DFT results

- Na2CaSnBr6 in R3, #146: DFT-PBEsol atomic volume 31.2 Å^3/atom
- TiMoSb in I4mm, #107: DFT-HSE06 atomic volume 17.1 Å^3/atom
- SiSn in Imm2, #44, under uniaxial strain of -4.5% in the [001] direction: GFN1-xTB (tight binding) atomic volume 28.3 Å^3/atom
- Ga7NP3As3 in R3m, #160: PET-OMat-S+D3(BJ) (machine-learned potential) atomic volume 20.1 Å^3/atom
- In3Al3P2Sb4 in P3m1, #156: MACE-MPA-0 (machine-learned potential) atomic volume 29.7 Å^3/atom
- half-Heusler ScPtSb in F-43m, #216, -2% (110) biaxial strain: DFT-r2SCAN atomic volume 20.9 Å^3/atom
- HfNb3AuIn in P1: DFT-PBEsol atomic volume 18.4 Å^3/atom
- MgZrCuAg in F-43m, #216: DFT-r2SCAN atomic volume 17.5 Å^3/atom
- InAl3P2Sb2 in Amm2, #38: PET-MAD-S 1.6 (machine-learned potential) atomic volume 25.9 Å^3/atom
- Re2N in P63/mmc: DFT-PBEsol atomic volume 11.3 Å^3/atom
- Ca2Y4PtAu5 in I4/mmm, #139: DFT-r2SCAN atomic volume 22.9 Å^3/atom
- CrMo2Ir6Zn3 in Cmmm, #65: DFT-HSE06 atomic volume 13.9 Å^3/atom
- GaInNAs in Pmn21, #31: WC atomic volume 19.0 Å^3/atom
- LiHfRhSi in F-43m, #216: DFT (LDA) atomic volume 13.9 Å^3/atom
- ScGaN2 in Cm, #8: PET-MAD-S 1.6 (machine-learned potential) atomic volume 12.5 Å^3/atom
- KLiZnSe2 in I-4m2, #119: DFT-r2SCAN atomic volume 23.2 Å^3/atom